DFT results

* Hf4SnC2Bi (P-6m2), Al substituting for Sn, 1 in 4: r2SCAN+SOC density of electronic states g(E) within roughly 0.4 eV on either side of the Fermi level 0.377 states/eV per atom
* Mg6LaIn2 (P4/mmm), Cd substituting for In, 1 in 8: r²SCAN ΔE_sub 0.3 eV
* tetragonal Pd₅Zr₃ (P4/mmm, no. 123): PET-MAD-S 1.6 (machine-learned potential) (remark: without LO-TO splitting) highest optical phonon frequency at Γ 198 cm⁻¹
* orthorhombic Al₂Zr₅Sb (Fmmm, no. 69), bismuth substitutional on antimony (Bi(Sb)), 1 in every 4 substituted: GGA-PBEsol ΔE_sub 0.9 eV
* breyite (CaSiO3) (P-1), Sn substituting for Si (site 1 of 3), 1 in 6: r²SCAN calculated max. energy gap near EF 4.127 eV, calculated E_gap (HOMO-LUMO) 4.127 eV
* Hg2SO4 (P2/c), neutral S vacancy, 28-atom cell: B3LYP (remark: doubtful) calculated max. energy gap near EF 2.405 eV
* orthorhombic Zn₂CdSeTe₂ (C222, no. 21), arsenic substitutional on selenium (As(Se)), 1 in every 4 substituted: HSE calculated max. energy gap near EF 0.588 eV, calculated E_gap (HOMO-LUMO) 0.000 eV
* tetragonal IrFeYSi₂ (I-4m2, no. 119), manganese substitutional on iron (Mn(Fe)), 1 in every 5 substituted: HSE (remark: doubtful) ΔE_sub -1.1 eV
* orthorhombic Bi₂SSe₂(001) surface (Pnma, no. 62), 5.8 Å thick: HSE calculated E_gap 1.3 eV
* Co2ZrSi2 (I4/mmm), Au substituting for Co, 1 in 10: r²SCAN a-axis length 3.736 angstrom, lattice constant c 9.757 angstrom, mean dopant-site bond length (CN = 4) 2.402 angstrom, change in average atomic volume 2.545 %
* HfTiSe4, sheet: r²SCAN ionization potential (IP) 5.6 eV
* monoclinic cesium ozonide(001) surface (P2₁/c, no. 14), 7.7 Å thick: GGA-PBEsol (remark: doubtful: the cells may differ in a second way, such as a distortion that only some of them made, so their differences needn't come from the stated change) surface energy 0.1 J m⁻²
* tetragonal Co₃Fe₂Mn(110) surface (P4/mmm, no. 123), 8.0 Å thick: GGA-PBEsol (remark: doubtful) near-EF spin polarization -11.06 %
* orthorhombic Zn₆Mg₂Cs₂As₅P (Fmm2, no. 42): HSE mh* (harmonic average over directions) 0.328 m₀
* monoclinic RhSbSe₄ (C2/m, no. 12), two-dimensional crystal, 1L nanosheet: r²SCAN CBM depth below vacuum 4.9 eV
* GeSi3C (R-3m), (11-20) surface, 3.6 Å film: GGA-PBEsol surface energy 0.9 J m⁻²